According to rev-vdW-DF2, SiH3SiHSiH3 on (010)-oriented NiSi with a mixed Ni/Si terminating layer (crystal axes chosen so that b < a < c) (remark: the surface itself rearranges; a bond is so stretched that an adsorbate may be little more than its pieces; some starts fell apart, so it may be short-lived) has a closest Si(ads)–Ni(surf) contact of 2.24 angstrom, a shortest Si-Si bond length at the adsorbate/surface interface of 2.34 angstrom, a closest H(ads)–Si(surf) contact of 1.66 angstrom, a closest H(ads)–Ni(surf) contact of 1.66 angstrom and a longest Si-H bond length in the adsorbate of 1.66 angstrom. At the r²SCAN level, an In atom (with a share of the trapped electrons; neighbours O at 2.11, 2.23, 2.27 and 2.43 Å; nearest metal In at 2.82 Å; 4.17 Å from the defect) at interstitial H (charge -1; as a hydroxyl; nearest metals In at 2.4 Å, In at 2.6 Å, In at 2.6 Å, Ga at 2.7 Å and In at 3.0 Å) in amorphous mixed oxide of indium, gallium and zinc in the atomic proportions 5:1:3 (remark: such values missed their lab check, which had only other elements; a learned potential made the glass; the structure isn't a minimum in HSE06; it may ionize in a larger cell; metals trap two of the electrons, and in HSE06 such forms are almost never as stable as charge +1) shows a C_Q(¹¹⁵In) of -298 MHz and an EFG tensor asymmetry of 0.19. According to rev-vdW-DF2 on r2SCAN+rVV10 geometries, one NH3 molecule in SiO2 in non-crystalline form (lowest-energy site in one cell, centered 2.48 Å from the nearest atom of the pristine glass, shortest contact N–Si 2.02 Å) (remark: not checked against measurements; a learned potential made the glass) has an E_sol (vs. free gas, < 0 if bound) of -0.84 eV. At the RPBE ΔSCF on r2SCAN+rVV10 geometries level, a C atom (in C9H24NO3Si, which has no bond to the surface; bonded to 3 H and C; one of 3 alike) of reacted (3-aminopropyl)triethoxysilane (turned into C9H24NO3Si (with H from the slab, with no bond to the surface)) on Ru(0001), with a full layer of H in fcc hollows (coverage 0.63 per nm²) (remark: its lab check passed, but had no case like this; other products may be lower; the hole is probably overscreened in this small cell) shows a C 1s core-level binding energy (CLBE, Fermi-level reference, aligned to one measured peak) of 285.38 eV. According to LDA, monoclinic (P21/c) Hf0.5Zr0.5O2 with Be on 3.12% of the cation sites and compensating vacancies on 1.56% of the O sites (clamped to the polar phase's (001) plane at -2% biaxial strain, in its own lowest orientation, one quasi-random Zr16Hf15BeO63 cell) (remark: not checked against measurements) has a smallest pseudocubic lattice constant of 4.895 angstrom, an intermediate axis length of the pseudocubic unit cell of 5.087 angstrom and a largest pseudocubic lattice parameter of 5.296 angstrom. According to r2SCAN+rVV10, HCHO adsorbed on bare C54-TiSi2(001) (coverage 0.64 per nm², intact) (remark: the thin slab distorts; the surface is metastable, as it has a lower form) has a net QTAIM charge of the adsorbate of -1.55 e and an adsorbate-induced work-function shift, Δφ of -0.05 eV. According to r2SCAN+rVV10, a shorted capacitor of polar (Pca21) Hf0.5Zr0.5O2 (001) between Mo-ended MoN(0001) electrodes (8 cation planes thick, ordered alloy, NiAs-type MoN strained to fit the film, abrupt single-domain model, polarization counted from cubic fluorite) (remark: not checked against measurements) has an electrode ε2 (lower principal value, matched to film, tensile +) of -8.1 % and a maximum principal strain of the electrode matched to the film (tensile positive) of 1.9 %. At the optB88-vdW//rev-vdW-DF2 level, the step c-[CH(SiI2)CHCHCHCH](ad) → c-[CH(SiI)CHCHCHCH](ad) + I(ad) on the Si-terminated (112) facet of tetragonal-phase MoSi2 (remark: the same calculation in rev-vdW-DF2 missed its lab check; the surface itself rearranges) shows a forward barrier Ea,fwd, referenced to the adsorbed reactant of 0.46 eV.